Calculations on I at the Te position (I_{Te}) in Mg₃CdTe₄ (P4̄3m, no. 215) (alloy with an ordered atomic arrangement) with DD-RSH-CAM (remark: spin-orbit coupling matters here, and is left out; this method missed its lab check) yield a (+1/−1) level relative to the valence band maximum of 3.02 eV and a (+1/−1) level's depth below the conduction band minimum of 0.34 eV.

Calculations on the dissociation of adsorbed Si₃H₈ into adsorbed SiH₃SiH₂ and SiH₃ on the Ni/Si-terminated NiSi(111) surface bearing 1.3 N,N'-diisopropylacetamidinate (iPr-amd) per nm² (1.54 nm² cell, iPr-amd: N,N'-diisopropylacetamidinate) with optB88-vdW//rev-vdW-DF2 (remark: the same calculation in rev-vdW-DF2 missed its lab check on clean surfaces' barriers; an adsorbed state may be short-lived; only a state on top of the layer, and a chemisorbed one may have been missed; it may split as it lands; the layer rearranges into a higher form than its reference, and a lower one may exist) yield a forward barrier E_a,fwd, referenced to the adsorbed reactant of 0.77 eV.

Calculations on C-doped AlP (F-43m, 6.25% of Al sites substituted, 1.5×10²¹ cm⁻³) (periodic impurity array (q = 0), undoped r2SCAN latt. params., site sym. -43m) with r2SCAN (remark: not checked against measurements) yield an average distance from C to its nearest neighbors of 2.047 angstrom, a C off-center displacement of 0.00 angstrom, a M_tot per dopant of 0.92 Bohr magnetons and a mean NN distance d_NN of the replaced atom (undoped host) of 2.372 angstrom.

Calculations on an O atom (bonded to 4 Zn; 4.00 Å from the defect) at two interstitial H from a split H2 (charge 0; as one H on metal and a hydroxyl; the metals nearest to either H are Zn at 1.6 Å, Zn at 2.3 Å, Zn at 2.4 Å, Zn at 2.4 Å and Zn at 2.6 Å) in amorphous In-Zn oxide (In:Zn = 1:3) with HSE06 on r²SCAN geometries (remark: such values missed their lab check; a learned potential made the glass) yield an electric quadrupole coupling constant C_Q of the O-17 nucleus of -1.86 MHz.

With HSE06 on r²SCAN+rVV10 geometries, we obtain for a cell of 16 BaO formula units in the NaCl structure with 4 Ca substituting for Ba (space group P1, single quasi-random configuration, relaxed stress-free cell) (remark: not checked against measurements) a calculated energy band gap of 3.56 eV.

With r²SCAN+rVV10, we obtain for monolayer ZrSSe on monolayer HfSe₂, Se-Zr-S from the bottom, in the stacking halfway between AbC AbC and AbC BcA (stacking notation starts at the bottom, capitals mark anions, common in-plane lattice imposed on the layers) (remark: not checked against measurements) an energy difference ΔE from the AbC AbC configuration of 26.70 meV per unit cell, an interlayer distance between facing atomic planes of 3.269 angstrom and a dipole potential step (upper vacuum relative to lower vacuum) of 45.5 mV.

Calculations on an O atom (bonded to 2 In and 1 Zn at 1.96 to 2.12 Å) in amorphous phase of In-Ga-Zn-O with 3:2:1 cation stoichiometry (sample 3, generated by quenching, no defect introduced) with LAK on r²SCAN geometries (remark: such values missed their lab check; a learned potential made the glass) yield an electric quadrupole coupling constant C_Q of the O-17 nucleus of 4.89 MHz.

Calculations on the band of the Ga-O stretch of O bonded to Ga and W (mixed with the W-O stretch of O bonded to Ga and W; one mode per cell) at the reacting site after the step O-WF5* + H2O → O-WF4(OH)* + HF (earlier: WF6 binds at O-H and loses F as HF) on amorphous InGaZnO4 with 6.9 OH per nm² (1.2 nm² cell) with PBEsol (remark: such values missed their lab check in r2SCAN+rVV10; one small patch, and a learned potential made the glass; the product may have lower forms; less sure, as it couples to atoms that were held) yield a vibrational frequency in the harmonic approximation of 449 cm⁻¹.

With DD-PBE0 on HSE06 geometries, we obtain for a complex of Ta at the Zr position and Ga at the Zr position (Ta_{Zr}–Ga_{Zr}) in m-ZrO₂ (charge +1, spin 1/2, about C1 symmetry, nucleus: O with 3 Zr at 2.04 to 2.18 Å, 2.93 Å from the atom with the most spin) (remark: a lower, rearranged state exists) a ¹⁷O isotropic hyperfine coupling constant of -3.61 MHz, an anisotropic ¹⁷O hyperfine coupling constant b (A∥ = a + 2b) of -4.62 MHz, a C_Q(¹⁷O) of -0.96 MHz and a Voronoi spin population of the atom of 0.025 electrons.

With r2SCAN, we obtain for an ordered alloy formed by replacing 1 out of every 16 Ge atoms with Bi in Ge (Fd3̄m, no. 227) (electrically neutral F4̄3m cell of Ge₁₅Bi, tensile test along [111], fully relaxed apart from the imposed strain) (remark: on a k-mesh that may miss the band edges) a calculated bandgap between the highest occupied and lowest unoccupied states when strained 0% in tension (zero if the guest species contributes free carriers) of 0.00 eV, a calculated bandgap between the highest occupied and lowest unoccupied states when strained 1% in tension (zero if the guest species contributes free carriers) of 0.00 eV, a calculated bandgap between the highest occupied and lowest unoccupied states when strained 2.5% in tension (zero if the guest species contributes free carriers) of 0.00 eV, a calculated bandgap between the highest occupied and lowest unoccupied states when strained 5% in tension (zero if the guest species contributes free carriers) of 0.00 eV, a calculated bandgap between the highest occupied and lowest unoccupied states when strained 7.5% in tension (zero if the guest species contributes free carriers) of 0.00 eV and a calculated bandgap between the highest occupied and lowest unoccupied states when strained 10% in tension (zero if the guest species contributes free carriers) of 0.00 eV.

With HSE06-D3(BJ)//r²SCAN+rVV10, we obtain for the etch step (*Si)2(*SiCl)SiCl + ClF(g) → (*Si)2SiClF + *SiCl2 (ClF breaking the Si-Si dimer bond) on Cl-terminated Si(100)-(2×1) (one Cl per dimer atom) (simulation cell of 1.18 nm²) (remark: its k-points omit Γ, so the gap may be too wide; the molecule's second half may instead land elsewhere or escape) a calculated thin-slab energy gap with the products still on the surface, taking surface states into account of 2.04 eV.

With DD-PBE0 on HSE06 geometries, we obtain for a complex of Zn at the Al position and Y at the Al position (Zn_{Al}–Y_{Al}) in AlN (charge 0, spin 1/2, about Cs symmetry, nucleus: N with 2 Al at 1.86 to 1.87 Å, 1 Zn at 2.07 Å and 1 Y at 2.17 Å, with the most spin) an isotropic part of the nitrogen-14 hyperfine tensor of 22.7 MHz, a ¹⁴N dipolar HFCC A_dip (A∥ = A_iso + 2A_dip) of 29.9 MHz, an e²Qq/h (¹⁴N) of 5.03 MHz and a Voronoi spin population of the atom of 0.627 electrons.

With r2SCAN, we obtain for a complex of the H interstitial and Ti at the Hf position (Hᵢ–Ti_{Hf}) in o-HfO₂ (Pca2₁, no. 29) (charge 0, C1 symmetry, local vibrational mode: the 2nd highest of 3, a bend or wag of H across its bond to O) a vibrational frequency in the harmonic approximation of 895 cm⁻¹ and an ω_harm (¹⁶O→¹⁸O, one O at 0.97 Å from defect H) of 894 cm⁻¹.

Calculations on a Ga atom (bonded to 4 O; 3.24 Å from the defect) at an O vacancy holding two H (charge 0; as two H on metals; the missing O was bonded to 1 In, 1 Ga and 2 Zn; nearest metals Ga at 1.8 Å, Zn at 2.1 Å, In at 2.4 Å, Zn at 2.6 Å and Ga at 3.3 Å) in amorphous phase of In-Ga-Zn-O with 1:1:4 cation stoichiometry with LAK on r²SCAN geometries (remark: such values missed their lab check; a learned potential made the glass) yield a ⁷¹Ga C_Q of -13.4 MHz.

With HSE06, we obtain for Pd at the Si position (Pd_{Si}) in 4H-SiC (4H polytype, charge 0, spin 1, on the hexagonal site of Si, about Cs symmetry, nucleus: C with 4 Si at 1.87 to 1.89 Å, 4.79 Å from the atom with the most spin) (remark: the ground state is unsure) a carbon-13 contact hyperfine coupling of 6.18 MHz, a dipolar ¹³C hyperfine coupling constant T (A∥ = a_iso + 2T) of 1.24 MHz, a Voronoi spin population of the atom of 0.022 electrons, an integrated s spin density inside the atomic PAW sphere of 0.002 electrons and a p-orbital spin population in the atom's PAW sphere of 0.012 electrons.

With HSE06, we obtain for an Al vacancy near the SiO₂/Al₀.₂₅Ga₀.₇₅N interface, polar faces of Al₀.₂₅Ga₀.₇₅N (in Al₀.₂₅Ga₀.₇₅N, 1.4 Å from interface 2 (Al₀.₂₅Ga₀.₇₅N (0001̄), N face, against SiO₂), 4 N neighbours) (remark: one site in one model; the defect moves or rebonds away from this site; includes a wider rearrangement of the stack; not converged with the cell's size; this method missed its lab check) an effective correlation energy U (negative for negative-U behavior), charge state +3 of 1.44 eV, an effective correlation energy U (negative for negative-U behavior), charge state +2 of 0.10 eV and an effective correlation energy U (negative for negative-U behavior), charge state +1 of 0.62 eV.

With r²SCAN+rVV10, we obtain for wz-Zn₀.₆₇Mg₀.₃₃O with Sn and compensating vacancies on 4.17% and 4.17% of the cation lattice sites, respectively (fully relaxed, one Zn₂₈Mg₁₆Sn₂O₄₈ SQS, lowest unconstrained polarization switching pathway found for 48 f.u.) (remark: not checked against measurements) an energy barrier for polarization reversal of 13.2 meV per formula unit.

With TASK on r²SCAN geometries, we obtain for GaP (F-43m) with Cd on 3.12% of the Ga sites (7.7×10²⁰ cm⁻³) (periodic array of neutral dopants, at the undoped r2SCAN lattice, no spin-orbit coupling) (remark: not checked against measurements) a hole–dopant coupling strength (RMS matrix element × cell volume, Δk = 0.58 Å⁻¹, 0.27 eV from the VBM) of 87 eV Å³.

With r²SCAN+rVV10, we obtain for the reaction O-InEt2* + O3 → O-InEt(OOOEt)* (oxidant's insertion; following O-H* + InEt3 → O-InEt2* + C2H6; the grafted In is bonded to one O and one OH of the surface) on low-cristobalite SiO₂(101) with 4.9 single silanol groups per square nanometre (A = 1.63 nm² per surface cell) a formed In-O bond length in the final state (FS) of 2.12 angstrom and a formed C-O bond length in the final state (FS) of 1.43 angstrom.

With r²SCAN+rVV10, we obtain for zinc blende Al0.75Sc0.25N with As on 2.08% of the anion sites (stress-free, one quasi-random Al36Sc12N47As cell) a mean q_B(Al) of 2.48 e, a mean q_B(Sc) of 1.87 e, a mean q_B(N) of -2.33 e and a mean q_B(As) of -2.28 e.

Calculations on a Ti atom (bonded to 1 H at 1.97 Å and 5 N at 2.02 to 2.17 Å; bonded to the added H; 4.1 Å into the electrode from the electrode's other outer plane) at interstitial H (2.7 Å into the electrode from the electrode's outer plane) in a stack of monoclinic HfO₂(010) sandwiched between TiN(001) electrodes with an excess of 3.7 O atoms/nm² with r²SCAN ΔSCF (remark: atoms' shifts narrowly missed their lab check; one small model of the interface) yield a XPS binding-energy shift of Ti 2p from the same atom's defect-free value of -0.18 eV.

With r²SCAN+rVV10, we obtain for a Si dangling bond (backed by three Si) near the interface of HfSiO4 on Si(001) (0.5 Å into the Si from interface 2, the lower (001) face of Si against HfSiO4, total charge 0, reaction: Si-Cl + H2O → Si-OH + HCl) (remark: one path at one site in one model; more than one step, with one saddle converged; not checked against measurements) a forward reaction barrier of 1.49 eV.

With r2SCAN, we obtain for Bi diffusion via vacancies in TiN (Fm3̄m, no. 225) (substitutional on the Ti site, paired with V_Ti) a q_Bader(Bi) at the transition state of 1.68 e, a local magnetic moment on Bi in the transition state of 0 Bohr magnetons, a relaxation volume ΔV_rel at the transition state of 17.3 Å3 and a shortest Bi-N interatomic distance at the saddle point of 2.19 angstrom.

Calculations on a complex of a missing Si atom and Sb at the Si position (v_{Si}–Sb_{Si}) in zinc blende SiGe (F4̄3m, no. 216) (alloy with ordered site occupancy, spin-only moment 0 μ_B at charge state +1, 1 μ_B at charge state 0) with DD-r²SCAN (remark: the same atoms are lower as another defect; the spin is unsure; such barriers missed their lab check, and real ones can be far lower) yield a Marcus barrier height for electron trapping at the defect with charge +1 of 1.62 eV, a classical barrier to hole trapping by the defect in charge state 0, from configuration-coordinate curves of 0.10 eV and a hole capture barrier from Marcus theory (initial charge state 0) of 0.04 eV.

Calculations on the reaction CHCCHCHCO* → CHCHCCH* + CO* on Pt(111) with RPBE//rev-vdW-DF2 (remark: not checked against measurements) yield a surface reaction energy ΔE, each adsorbate in its own cell of -0.43 eV.

With HSE06, we obtain for a complex of a missing O atom and Al at the Y position (v_{O}–Al_{Y}) in C-type Y₂O₃ (charge +1, spin 1/2, on the Y site with 6 O at a mean 2.28 Å, about C1 symmetry, nucleus: Y with 5 O at 2.20 to 2.34 Å, 4.1 Å from the atom with the most spin) (remark: hardly checked against measurements for such a metal; the orbital term is left out, and may be large; the isotropic part lacks core polarization) a smallest-magnitude principal component of A(⁸⁹Y) of -67.5 MHz, an yttrium-89 principal hyperfine coupling of intermediate magnitude of -67.8 MHz and an yttrium-89 principal hyperfine coupling of greatest magnitude of -82.6 MHz.

With HSE06, we obtain for N on O's site next to a vacancy of Al in θ-Al2O3 (C2/m) (charge -1, spin 1/2, on the Al site with 4 O at a mean 1.77 Å and the O site with 3 Al at a mean 1.79 Å, about C1 symmetry, nucleus: O with 4 Al at 1.90 to 1.95 Å, 2.59 Å from the atom with the most spin) (remark: this charge is never the stable one) a ¹⁷O principal hyperfine coupling constant (smallest in magnitude) of -5.62 MHz, an oxygen-17 hyperfine interaction tensor eigenvalue with the middle absolute value of -5.67 MHz, a ¹⁷O A-tensor eigenvalue of largest magnitude of -15.8 MHz and a core contribution to the ¹⁷O Fermi contact term of 2.34 MHz.

With HSE06, we obtain for a complex of a Ga interstitial and Ca at the Ga position (Gaᵢ–Ca_{Ga}) in monoclinic Ga₂O₃ (charge +1, spin 1/2, on the Ga site with 6 O at a mean 2.00 Å, about C1 symmetry, nucleus: O with 3 Ga at 1.82 to 1.84 Å, 1.82 Å from the atom with the most spin) (remark: this charge is never the stable one) a ¹⁷O principal hyperfine coupling constant (smallest in magnitude) of -75.3 MHz, an oxygen-17 hyperfine interaction tensor eigenvalue with the middle absolute value of -75.3 MHz, a ¹⁷O A-tensor eigenvalue of largest magnitude of -99.1 MHz and a core contribution to the ¹⁷O Fermi contact term of 4.92 MHz.

Calculations on gaseous S(NMe2)2 (name: bis(dimethylamido)sulfur) with G0W0@ωB97X-D3(BJ)//ωB97X-D3(BJ) yield a BE of occupied level 1 (levels counted from the highest, degeneracies grouped) of 8.4 eV, a BE of occupied level 2 (levels counted from the highest, degeneracies grouped) of 8.7 eV, a BE of occupied level 3 (levels counted from the highest, degeneracies grouped) of 9.5 eV, a BE of occupied level 4 (levels counted from the highest, degeneracies grouped) of 12.0 eV, a BE of occupied level 5 (levels counted from the highest, degeneracies grouped) of 13.3 eV and a BE of occupied level 6 (levels counted from the highest, degeneracies grouped) of 13.5 eV.

With LAK on r²SCAN geometries, we obtain for an In atom (bonded to 6 O at 2.08 to 2.41 Å) in amorphous phase of In-Ga-Zn-O with 2:1:3 cation stoichiometry (sample 5, generated by quenching, no defect introduced) (remark: such values missed their lab check, which had only other elements; a learned potential made the glass) an indium-115 quadrupolar coupling C_Q of 180 MHz.

With r²SCAN+rVV10//rev-vdW-DF2, we obtain for the reaction SiO* → O* + Si* on Si-terminated tetragonal MoSi2(112) precovered with 14.5 O per nm² (in-plane cell area 1.24 nm²) (remark: not checked against measurements; the surface itself rearranges; the layer rearranges into a higher form than its reference, and a lower one may exist; the layer has a lower arrangement that the search missed; may include a further rebuilding of the surface) a surface reaction energy ΔE, each adsorbate in its own cell of -0.06 eV.

Calculations on a missing O atom near the interface of noncrystalline SiO₂ with the β-Ga₂O₃(2̄01) surface (a-SiO₂ side, 5.8 Å from interface 2, site with 2 Si nearest neighbors) with HSE06 (remark: one site in one model; a metastable level; not converged with the cell's size; this method missed its lab check) yield a thermodynamic charge-state transition energy (+1/0) measured from the valence band top of amorphous SiO₂ of 2.34 eV and a thermodynamic transition level (+1/0), energy below the conduction band minimum of amorphous SiO₂ of 5.13 eV.